subsurface interstitial B under the Ta(110) surface, 1.6 B atoms/nm², most stable site up to 2.15 Å deep; rev-vdW-DF2; B z-coordinate relative to the top atoms of the clean slab (positive towards vacuum): -0.90 angstrom; closest boron–tantalum contact distance: 2.09 angstrom; B Bader charge: -1.45 e
amorphous InGaZnO4, Ga atom (bonded to 4 O at 1.82 to 1.88 Å) (the higher in coupling of 2 such), defect-free, quenched sample 1; r2SCAN with semicore states (remark: such values missed their lab check; a learned potential made the glass); ⁷¹Ga QCC (C_Q): 15.8 MHz
cubic GaAs, Li_Ga, charge -2, no free-carrier scattering, 1e20 defects/cm³; HSE06 (partly with r2SCAN force constants) + T-matrix and Boltzmann transport (remark: the same calculation in r2SCAN missed its lab check on dopants that give free carriers; the defect's scattering is probably a little low; the change in the bonds probably reaches beyond the atoms calculated; from a small supercell, whose images affect the defect strongly); average phonon-defect scattering rate at 0.5 THz: 0.055 ns⁻¹; average phonon-defect scattering rate at 1 THz: 1.1 ns⁻¹; average phonon-defect scattering rate at 1.5 THz: 9.8 ns⁻¹; average phonon-defect scattering rate at 2 THz: 50 ns⁻¹; average phonon-defect scattering rate at 3 THz: 46 ns⁻¹; average phonon-defect scattering rate at 4 THz: 58 ns⁻¹
InMe3 adsorbed on amorphous Al2O3 with 7.2 F per nm², coverage 0.90 per nm², reacted: split into InC2H6 (on F) and CH3 (on Al), 1 In-C bond opened; HSE06-D3//r2SCAN+rVV10 (remark: not checked against measurements; one small patch, and a learned potential made the glass; the surface is metastable, as it has a lower form; other products may be lower); adsorption energy with surface reaction, referenced to the gas-phase molecule (exothermic negative): -1.84 eV
a single In adatom on monolayer MoS2; transition-state theory on PBEsol with r2SCAN+rVV10's prefactor (remark: the same calculation in r2SCAN+rVV10 missed its lab check on barriers); single-path hopping rate in the most favourable direction at 25 °C: 7.7e+10 s⁻¹
Ru (space group P6_3/mmc), adsorbed atomic Cl on the (0001) surface, unreconstructed, with the B step (close-packed, with a triangular microfacet), on the vicinal (01-19) surface with terraces 10.5 Å wide on average, between A and B steps in turn, one Cl per 8.1 Å of step, with Cl at the step, bonded to 1 Ru of the step's edge and 1 Ru of the terrace; GGA-PBEsol; vertical position with respect to the bulk-terminated step edge (positive upward): 0.23 angstrom; lateral position relative to the bulk-terminated step edge (lower-terrace side positive): 2.34 angstrom; shortest Cl-Ru interatomic distance: 2.41 angstrom
In in place of one W atom 3.1 Å below the W(100) surface; rev-vdW-DF2; In z-coordinate relative to the top atoms of the clean slab (positive towards vacuum): -3.07 angstrom; off-site displacement of In: 0.01 angstrom; closest indium–tungsten contact distance: 2.78 angstrom; In Bader charge: 0.12 e; maximum atomic displacement d_max in the host: 0.09 angstrom
Lu-doped wurtzite GaN with Lu on 16.7% of cation sites, (0001) film at +3% biaxial strain, one quasi-random Ga40Lu8N48 cell; r2SCAN+rVV10; mass density: 6.725 g/cm3; effective frequency of polar phonons polarized perpendicular to c: 491 cm^-1; effective polar phonon frequency (∥ c): 444 cm^-1